First-principles data

NiCoSi₄ [Pmmn, orthorhombic], (100) plane strained biaxially by +1.5% | DFT-PBEsol | density of states within about 0.4 eV of the Fermi level: 0.206 states/eV per atom | energy relative to the unstrained cell: 5.259 meV/atom | mean in-plane stress, positive in tension: 4.513 GPa
SnLa₄AsTe₂ [P2/m, monoclinic], using the La₄GeAsTe₂ cell parameters | DFT (r2SCAN) | mean distance to the nearest neighbour: 3.136 Å | mean distance from the Sn site to its 6 nearest neighbours: 3.145 Å